Calculated properties

| compound | case | method | remark | core-level Ir 4f7/2 binding energy (from the Fermi level, calibrated to one measured line) [eV] | core-level Ir 4f7/2 binding-energy shift (relative to the substrate's own line) [eV] | initial-state part of the Ir 4f7/2 shift (relative to the substrate's own line) [eV] | final-state (screening) part of the Ir 4f7/2 shift (relative to the substrate's own line) [eV] |
|---|---|---|---|---|---|---|---|
| bare Ir(111) | surface Ir atom (bonded to 9 Ir, and to C of the adsorbate; 0.1 Å above the adsorbate-free surface's top heavy atom; one of 4 alike) beside intact adsorbed hexafluorobutadiene, coverage 0.98 per nm² | r2SCAN ΔSCF on r2SCAN+rVV10 geometries | its lab check passed, but had no case like this | 60.56 | -0.25 | -0.44 | 0.19 |